r²SCAN run on VNi2Ge in P2_1/m, No. 11 finished: volume = 12.0 Å³ per atom
GGA-PBEsol run on Ru2AlP in Cmcm, No. 63 finished: volume = 13.3 Å³ per atom
MACE-MPA-0 (machine-learned potential) run on Zn3PbSe4 in Pm-3m finished: volume = 22.2 Å³ per atom
GGA-PBEsol run on Nb3PdS6 in R-3, No. 148 finished: volume = 17.6 Å³ per atom
r²SCAN run on Ag2GeSeTe2 in Cmc2_1, No. 36 finished: volume = 29.3 Å³ per atom
GGA-PBEsol run on ZrCoCu2 in I4/mmm, No. 139 finished: volume = 13.2 Å³ per atom
SevenNet-0 (machine-learned potential) run on Ca2Ti2SnO8 in C2/m finished: volume = 13.2 Å³ per atom
GGA-PBEsol run on Sc3Sn2Si3 in P-62m, No. 189 finished: volume = 19.5 Å³ per atom